Calculated properties

compound & symmetry & system & method & formation energy per atom [eV atom⁻¹] \\
\hline
Sn$_{8}$AuCuNi$_{2}$ & P4/mmm & (1+1) SL & GGA-PBEsol & -0.14 \\
Cd$_{2}$Zn$_{2}$S$_{2}$SeTe & C2 & (1+1) SL & r²SCAN & -0.75 \\